Calculated properties

1. Zn4Se2STe (space group Pm), +1.5% biaxial strain parallel to (010): PBE+D4 m_e* 0.10 m_e
2. GaYN2 (space group P3m1): PBEsol (remark: doubtful) reciprocal of the direction-averaged inverse hole effective mass 1.691 m_e
3. Li2NbBiO6 (space group R-3): HSE06@PBE theoretical bandgap 2.55 eV
4. Hf3TiCN3 (space group P4mm): PBE formation energy per atom -1.57 eV atom⁻¹
5. HfW3Se8 (space group P1): GFN1-xTB (tight binding) Debye temperature from elastic constants 195.0 K
6. GaAlAsSb (space group I212121): PET-OMAD-S (machine-learned potential) volume per atom 25.6 Å³/atom
7. MgSiTe3 (space group Cm), at 1.5 GPa: r2SCAN (remark: doubtful: so small a gap may close between the k-points) theoretical bandgap 0.04 eV
8. Zr3WGe3Si5 (space group P2): revPBE density of states N(E) averaged over approximately E_F ± 0.4 eV 0.287 states/eV per atom
9. BaCa4Si3 (space group P4/mmm): SevenNet-l3i5 (machine-learned potential) bulk modulus B 38 GPa
10. TiPt3Al8 (space group C222): PBEsol ρ 7.129 g/cc, mean distance to the closest neighbouring atom 2.619 Å, lattice constant a 5.269 Å, cell parameter along the b axis 8.753 Å, unit-cell parameter c 8.577 Å, mean distance between the platinum site and the 10 closest atoms 2.636 Å
11. cubic CaTiO3: PBEsol m_e* 0.53 m_e
12. MnAu2 (space group I4/mmm): PBE total magnetic moment per atom 1.35 Bohr magnetons per atom; vs lab value: saturation moment per atom = 1.16 μB (tetragonal, in a saturating field, field-induced ferromagnetic state, extrapolated to infinite field and 0 K, magnetization)